Calculated properties

* monoclinic Sc5Fe intermetallic in C2/m, no. 12, (100)-oriented surface, 15.3 Å film: r2SCAN surface energy per unit area 1.10 J/m2
* Hf2NbC3 in I4/mmm, (001) surface, 13.6 Å film: PET-OMAD-S (machine-learned potential) surface energy per unit area 1.81 J/m2
* TaIr in Pmma, (100) surface, 20.6 Å film: BLYP (remark: doubtful: it includes the strain energy of another functional's geometry) surface energy per unit area 1.80 J/m2
* IrRh3 in I4/mmm, (100) surface, 5.7 Å film: HSE06 (remark: doubtful: it includes the strain energy of another functional's geometry) surface energy per unit area 2.84 J/m2
* Ag2SnSTe2 in Cmc21, (100) surface, 19.9 Å film: r2SCAN+D3(BJ) surface energy per unit area 0.24 J/m2
* orthorhombic KNa2P (potassium sodium phosphide) in Pmmn, no. 59, (010)-oriented surface, 12.8 Å film: HSE06 surface energy per unit area 0.31 J/m2
* CrMo2CN2 in P-6m2, (11-20) surface, 4.2 Å film: HSE06 (remark: doubtful: it includes the strain energy of another functional's geometry) surface energy per unit area 2.90 J/m2
* Rb2PdF6 in Fm-3m, (111) surface, 14.8 Å film: rev-vdW-DF2 (remark: doubtful: it includes the strain energy of another functional's geometry) surface energy per unit area 0.19 J/m2
* monoclinic C5Hf6O in C2/m, no. 12, (010)-oriented surface, 14.6 Å film: PBEsol surface energy per unit area 4.38 J/m2
* Sr2Au3Ag in Cm, (010) surface, 7.1 Å film: PBEsol surface energy per unit area 0.87 J/m2
* fluorite-type PtAl2 in Fm-3m, (311) surface, 14.2 Å film: MACE-MPA-0 (machine-learned potential) surface energy per unit area 1.50 J/m2
* Li2SrSe2 in P-3m1, (11-20) surface, 6.4 Å film: SG4 surface energy per unit area 0.59 J/m2
* rhombohedral ordered Cd0.25Zn0.75Se0.5Te0.5 in R3m, no. 160, (11-20)-oriented surface, 10.5 Å film: HISS (remark: doubtful: it includes the strain energy of another functional's geometry) surface energy per unit area 0.31 J/m2
* Ag2ClBr in Fmm2, (010) surface, 17.7 Å film: PET-MAD-S 1.6 (machine-learned potential) surface energy per unit area 0.08 J/m2
* stannite Cu2CdGeSe4 in I-42m, (100) surface, 5.7 Å film: PBEsol surface energy per unit area 0.66 J/m2
* orthorhombic AsBaF in Cmcm, no. 63, (001)-oriented surface, 10.8 Å film: vdW-DF (remark: doubtful: it includes the strain energy of another functional's geometry) surface energy per unit area 0.51 J/m2
* monoclinic Zr4Zn2S (zirconium zinc sulfide) in C2/m, no. 12, (100)-oriented surface, 13.3 Å film: r2SCAN surface energy per unit area 1.93 J/m2
* rhombohedral Ir3Pt intermetallic in R-3m, no. 166, (11-20)-oriented surface, 8.2 Å film: TM (remark: doubtful: it includes the strain energy of another functional's geometry) surface energy per unit area 3.27 J/m2
* Li9BiSb2 in Immm, (001) surface, 13.9 Å film: r2SCAN surface energy per unit area 0.56 J/m2
* tetragonal TiRu3Al2 intermetallic in P4/mmm, no. 123, (110)-oriented surface, 8.5 Å film: SevenNet-l3i5 (machine-learned potential) surface energy per unit area 2.24 J/m2
* trigonal Mg2O8P2Sr in P-3, no. 147, (10-11)-oriented surface, 11.8 Å film: SevenNet-0 (machine-learned potential) surface energy per unit area 0.50 J/m2
* tetragonal BiNY2 in P4/nmm, no. 129, (100)-oriented surface, 6.8 Å film: r2SCAN surface energy per unit area 1.16 J/m2
* tetragonal Br2Cl4K2Mn in I4/mmm, no. 139, (101)-oriented surface, 22.6 Å film: r2SCAN+rVV10 (remark: doubtful: it includes the strain energy of another functional's geometry) surface energy per unit area 0.17 J/m2
* monoclinic Au2SnBi2 intermetallic in P2_1/m, no. 11, (010)-oriented surface, 8.6 Å film: OFR2 (remark: doubtful: it includes the strain energy of another functional's geometry) surface energy per unit area 0.44 J/m2
* PbCdSnTe3 in Imm2, (010) surface, 12.6 Å film: PBEsol surface energy per unit area 0.20 J/m2
* tetragonal Mo8Cr intermetallic in I4/mmm, no. 139, (110)-oriented surface, 13.1 Å film: HSEsol (remark: doubtful: it includes the strain energy of another functional's geometry) surface energy per unit area 3.40 J/m2
* tetragonal Ti2In5 intermetallic in P4/mbm, no. 127, (100)-oriented surface, 5.0 Å film: r2SCAN+rVV10 surface energy per unit area 1.44 J/m2
* tetragonal Ti2Co2Cu intermetallic in P4/mbm, no. 127, (100)-oriented surface, 6.7 Å film: r2SCAN surface energy per unit area 2.39 J/m2
* orthorhombic HNSr in Cmcm, no. 63, (001)-oriented surface, 10.8 Å film: HISS (remark: doubtful: it includes the strain energy of another functional's geometry) surface energy per unit area 0.34 J/m2
* tetragonal NdRh2Ge2 (neodymium rhodium germanide) in I4/mmm, no. 139, (100)-oriented surface, 8.2 Å film: MACE-MPA-0 (machine-learned potential) surface energy per unit area 1.33 J/m2
* tetragonal BiCa2OSbSr2 in I4mm, no. 107, (100)-oriented surface, 7.1 Å film: SevenNet-l3i5+D3(BJ) (machine-learned potential) surface energy per unit area 0.89 J/m2
* orthorhombic ZrRuIn intermetallic in Cmcm, no. 63, (010)-oriented surface, 11.8 Å film: HSE06 (remark: doubtful: it includes the strain energy of another functional's geometry) surface energy per unit area 0.95 J/m2